At the N12 level, CuAlI4 (I-4, No. 82) (remark: doubtful) shows a directionally averaged hole effective mass (harmonic mean) of 2.061 m_0.
According to r2SCAN, RbTaAs2 (I-42d, No. 122) has a directionally averaged hole effective mass (harmonic mean) of 0.358 m_0.
According to N12, BeOsSi (I4mm) has a directionally averaged hole effective mass (harmonic mean) of 0.313 m_0, a Voigt–Reuss–Hill shear modulus of 203.9 GPa, a Young's modulus (Voigt–Reuss–Hill average) of 485.2 GPa, a stiffness matrix element C11 of 495.9 GPa and a stiffness matrix element C12 of 147.6 GPa.
According to r2SCAN, Be2CuGaTe4 (I-42m, No. 121) has a directionally averaged hole effective mass (harmonic mean) of 0.272 m_0.
At the EV93 level, FrCs2ScF6 (I4/m, No. 87) shows a directionally averaged hole effective mass (harmonic mean) of 5.646 m_0.
According to AK13, MgCd2Zn5O8 (P3m1, No. 156) has a directionally averaged hole effective mass (harmonic mean) of 1.126 m_0.
According to LDA, B7NP6 (I-4m2, No. 119) has a directionally averaged hole effective mass (harmonic mean) of 0.318 m_0.
According to HSEsol, MgHgSn2P4 (I-4, No. 82) has a directionally averaged hole effective mass (harmonic mean) of 0.275 m_0.